DFT results

Compound  Functional  Remark  ΔrH(298 K) [eV]
overall ALD reaction MoBr4(g) + 4 SiH(CH3)3(g) → Mo(s) + 4 SiBr(CH3)3(g) + 2 H2(g)  ωB97M(2) with measured sublimation enthalpies  the same calculation in ωB97M-V missed its lab check  -3.94